Computed values

HfSi2 in Cmcm, cleavage on the (100) plane, C49 structure, axes c < a < b, a cut that shares one atomic plane's atoms between the two sides, with 1 Hf and 1 Si per cell outermost on one side and 1 Hf and 3 Si per cell on the other; r2SCAN (remark: not checked against measurements; r2SCAN probably overstates the clean faces' magnetism; this cut was chosen for its relaxed work, and a flat one may break fewer bonds); ideal work of separation W_sep to create two unrelaxed surfaces: 4.42 J/m²; maximum traction under rigid separation: 26.9 GPa; opening displacement at peak traction: 0.6 Å; rigid W_sep per broken bond: 0.73 eV